First-principles data

Measurements on PbSe (Fm-3m) find a formation enthalpy of -99.5 kJ/mol, or -0.516 eV/atom (298.15 K, recalculated from 473-573 K data, electrochemical cell). At the rVV10 level, clausthalite (lead selenide) shows a ΔHf of -0.6 eV per atom.